DFT results

Compound & Space group & Theory & Average Bader volume of Sr [Å³] & Average Bader volume of Y [Å³] & Average Bader volume of F [Å³] \\
\hline
SrYF$_5$ & P4/mmm, tetragonal & r2SCAN & 15.9 & 11.6 & 12.7 \\